According to HSE06 on r²SCAN+rVV10 geometries, antipolar orthorhombic (Pbca) ZrO2 with Ca on 6.25% of the cation sites and W on 6.25% of the cation sites (stress-free, one quasi-random Zr28Ca2W2O64 cell) (remark: not checked against measurements) has a calculated band gap (counting any defect levels) of 4.00 eV. At the r²SCAN+rVV10 level, Y/P co-doped tetragonal Hf0.5Zr0.5O2 (P42/nmc) with 3.12% Y and 3.12% P on the cation sites (stress-free, one quasi-random Hf15Zr15YPO64 cell) (remark: not checked against measurements) shows a calculated band gap (counting any defect levels) of 4.74 eV. At the HSE06 on r²SCAN+rVV10 geometries level, Mg-doped wurtzite GaN with 18.8% cation substitution and compensating N vacancies on 6.25% of N sites (stress-free, one quasi-random Ga39Mg9N45 cell) (remark: this method missed its lab check) shows a calculated band gap (counting any defect levels) of 1.54 eV. According to HSE06 on r²SCAN+rVV10 geometries, o-ZrO2 (Pca2_1) anion-codoped with N (1.56% of the anion sites) and H (1.56% of the anion sites) (stress-free, Zr32O62NH cell) (remark: not checked against measurements) has a calculated band gap (counting any defect levels) of 4.96 eV. At the HSE06 on r²SCAN+rVV10 geometries level, Pca2₁ ZrO2 with Y on 3.12% and V on 3.12% of the cation sites (stress-free, one quasi-random Zr30YVO64 cell, uniform polarization reversal with oxygen crossing the cation planes, through Pbcm) shows a calculated band gap (at the transition state) of 3.22 eV. At the r²SCAN+rVV10 level, Hf0.5Zr0.5O2 + 18.8 at.% Tm (cation basis), orthorhombic Pbca, antipolar, with 4.69% of O sites empty to balance the dopant charge (stress-free, one quasi-random Hf13Zr13Tm6O61 cell) (remark: not checked against measurements; a more distorted form of the stress-free antipolar phase is lower; 4f levels left out) shows a calculated band gap (counting any defect levels) of 4.17 eV. According to HSE06 on r²SCAN+rVV10 geometries, the polar Pca2₁ phase of ZrO2 with 6.25 cat.% V and N on 3.12% of anion sites (stress-free, one quasi-random Zr30V2O62N2 cell) (remark: not checked against measurements) has a calculated band gap (counting any defect levels) of 3.74 eV. According to HSE06 on r²SCAN+rVV10 geometries, antipolar orthorhombic (Pbca) Hf0.5Zr0.5O2 with Sr on 3.12% of cation sites, compensating vacancies on 1.56% and uncompensated vacancies on 1.56% of O sites (stress-free, one quasi-random Zr16Hf15SrO62 cell) (remark: not checked against measurements) has a calculated band gap (counting any defect levels) of 2.26 eV. At the r²SCAN level, polar orthorhombic HfO2 with Ti substituting for 12.5% of the cations (clamped to the polar phase's (111) plane at +2% biaxial strain, in its own lowest orientation, one quasi-random Hf28Ti4O64 cell) (remark: not checked against measurements) shows a calculated band gap (counting any defect levels) of 3.49 eV. At the HSE06 on r²SCAN+rVV10 geometries level, Be-doped wurtzite ZnO with Be on 8.33% of cation sites ((0001) film at +3% biaxial strain, one quasi-random Zn44Be4O48 cell, lowest unconstrained path found for polarization reversal in 48 formula units) shows a calculated band gap (at the transition state) of 2.84 eV. According to HSE06, polar orthorhombic (Pca21) ZrO2 with La on 6.25% of the cation sites, Sc on 6.25% of the cation sites and compensating vacancies on 3.12% of the O sites (stress-free, one quasi-random Zr28La2Sc2O62 cell) (remark: not checked against measurements; a more distorted form of the stress-free polar phase is lower) has a calculated band gap (counting any defect levels) of 5.02 eV. At the HSE06 level, polar Pca2₁ HfO2 containing Tm on 6.25% of cation sites together with compensating O-site vacancies on 1.56% of O sites (stress-free, one quasi-random Hf30Tm2O63 cell) (remark: not checked against measurements; 4f levels left out) shows a calculated band gap (counting any defect levels) of 5.02 eV. According to r²SCAN+rVV10, a free-standing (001) slab of polar orthorhombic (Pca21) ZrO2 with 6 cation layers (polar axis c, 1×2 cell, with 1 × (O²⁻ added on the positive face and O²⁻ taken off on the negative face) per 53 Å² cell) (remark: not checked against measurements; it may have no barrier to the lower form; only metastable; the k-mesh can miss a band edge) has a calculated band gap (counting any surface states) of 3.86 eV. According to HSE06 on r²SCAN+rVV10 geometries, polar Pca2₁ HfO2 containing Al on 12.5% of cation sites together with compensating O-site vacancies on 3.12% of O sites ((001) film at 0% biaxial strain, one quasi-random Hf28Al4O62 cell, lowest unconstrained path found for polarization reversal in 32 formula units) (remark: a more distorted form of the stress-free polar phase is lower) has a calculated band gap (at the transition state) of 5.78 eV. At the HSE06 on r²SCAN+rVV10 geometries level, AlN in the NaCl (B1) structure containing 8.33% beryllium and 8.33% zirconium on the metal sites (stress-free, one quasi-random Al40Be4Zr4N48 cell) (remark: this method missed its lab check) shows a calculated band gap (counting any defect levels) of 3.15 eV. According to DD-PBE0 on r²SCAN+rVV10 geometries, a rutile TiO2 supercell (16 formula units) with 1 Lu and 1 Ta substituting for Ti atoms (lowest arrangement found, stress-free, space group Cm) (remark: not checked against measurements; the rutile cell can't hold a distortion that may lower it; 4f levels left out) has a calculated band gap of 3.06 eV. According to HSE06 on r²SCAN+rVV10 geometries, Ca/Ge co-substituted wurtzite AlN with cation-site fractions of 4.17% Ca and 4.17% Ge (stress-free, one quasi-random Al44Ca2Ge2N48 cell, uniform polarization reversal through the layered hexagonal structure) has a calculated band gap (at the transition state) of 3.84 eV. According to LDA, a bilayer of GaSe-type Ga2SeTe (Se-Ga-Ga-Te from the bottom) on ZrSe2 in AbC BaaB stacking (sites lettered from the bottom, anions in capitals, strained to a common lattice) (remark: not checked against measurements; rough, as the gap is nearly or fully closed; a negative gap means that bands overlap) has a calculated band gap of 0.00 eV. According to DD-PBE0 on r²SCAN+rVV10 geometries, rock-salt MgO with 2 Ge for Mg and 2 Mg vacancies in 16 formula units (lowest arrangement found, stress-free, space group P4mm) (remark: not checked against measurements) has a calculated band gap of 6.15 eV. At the HSE06 on r²SCAN+rVV10 geometries level, a single ZrS2 sheet placed on a single polar sheet of CuBiP2S6 (√3×√3 on 1×1 cells, rotated by 30°, the polar layer strained to fit, the polar layer's dipole towards ZrS2, which lies on its side with the Cu) (remark: not checked against measurements) shows a calculated band gap of 1.38 eV. At the r²SCAN+rVV10 level, cation-anion co-doped m-ZrO2 (P21/c), La on 3.12% of cation sites, H on 1.56% of anion sites (stress-free, one quasi-random Zr31LaO63H cell) (remark: not checked against measurements) shows a calculated band gap (counting any defect levels) of 4.18 eV. According to HSE06 on r²SCAN+rVV10 geometries, layered hexagonal (held flat) ZnO with Si on 4.17% of the cation sites and compensating vacancies on 4.17% of the cation sites (stress-free, one quasi-random Zn44Si2O48 cell) (remark: this method missed its lab check) has a calculated band gap (counting any defect levels) of 2.63 eV. At the HSE06 on r²SCAN+rVV10 geometries level, HfO2:S in the polar Pca21 orthorhombic phase, 6.25% anion-site substitution (stress-free, Hf32O60S4 cell, uniform polarization reversal through the tetragonal structure) (remark: the tetragonal structure is distorted) shows a calculated band gap (at the transition state) of 3.67 eV. According to HSE06 on r²SCAN+rVV10 geometries, wurtzite GaN with Ca on 18.8% of the cation sites and compensating vacancies on 6.25% of the N sites (stress-free, one quasi-random Ga39Ca9N45 cell) (remark: this method missed its lab check) has a calculated band gap (counting any defect levels) of 1.36 eV.